First-principles data

Crystal  Symmetry  Case  Theory  Remark  Result
Ca2(O2)Br3  C2/m  -  r2SCAN+rVV10  -  average phonon frequency of the Ca atoms 176 cm-1; average phonon frequency of the O atoms 377 cm-1; average phonon frequency of the Br atoms 98 cm-1
BaPdF4  I4/mcm  -  DFT-r2SCAN  -  αe 6.63; average LO phonon energy 33 meV
MoAlB MAB phase  Cmcm  -  r2SCAN with spin–orbit coupling  The undoped crystal's own electrons and holes change the coefficient by 10 μV/K or more up to 10²¹ per cm³ at 300 K, up to 10²¹ at 600 K and up to 10²¹ at 900 K, and the second set's often at heavier doping and lower temperature too. Those values, of which some even have their sign reversed, hang on the overlap, and on giving electrons and holes the same relaxation time. r2SCAN can close a real gap. HSE06 gives these bands no gap  Seebeck coefficient Sa of the undoped material at 300 K -9 μV/K; Seebeck coefficient Sa of the undoped material at 600 K -10 μV/K; Seebeck coefficient Sa of the undoped material at 900 K -3 μV/K; Sb (undoped, 300 K) -35 μV/K; Sb (undoped, 600 K) -60 μV/K; Sb (undoped, 900 K) -72 μV/K
ilmenite-type TiSnO₃  R3̄, rhombohedral  -  r2SCAN with spin–orbit coupling  -  undoped Seebeck coefficient at 900 K 477 μV/K
O12 Sb1 Y6  R3̄, rhombohedral  -  DFT-r2SCAN  -  phonon free energy at 50 K 59 meV per atom; phonon free energy at 100 K 58 meV per atom; phonon free energy at 200 K 49 meV per atom; phonon free energy at 298 K 31 meV per atom; phonon free energy at 600 K -59 meV per atom; phonon free energy at 1000 K -236 meV per atom
Au1 Ga1 Zr1  P6̄m2, hexagonal  -  DFT-r2SCAN  -  maximum phonon energy 30 meV
Cu2ScInO4  P-3m1  at 600 K  DFT-r2SCAN  -  upper cut-off frequency enclosing 50% of the integrated spectral thermal conductivity κ(ω) 61 cm-1; upper cut-off frequency enclosing 90% of the integrated spectral thermal conductivity κ(ω) 186 cm-1
As2 Rb2 Sn1  Ibam, orthorhombic  300 K  r2SCAN+rVV10  -  upper cut-off frequency enclosing 50% of the integrated spectral thermal conductivity κ(ω) 30 cm-1; upper cut-off frequency enclosing 90% of the integrated spectral thermal conductivity κ(ω) 182 cm-1